First-principles data

adsorbate-free Ta (110) facet, Ta atom (in Cl4Ta; bonded to 4 Cl, and to Ta of the surface) of the adsorbed product of the step TaCl5 → TaCl4* + Cl*, adsorption density 0.81 nm⁻² by r²SCAN+rVV10 (remark: the product may have lower forms) → shortest bond length Ta-Cl 2.44 Å, longest bond length Ta-Cl 2.52 Å, bond length Ta-Ta (to the surface) 2.45 Å, height above the adsorbate-free surface's top heavy atom 2.1 Å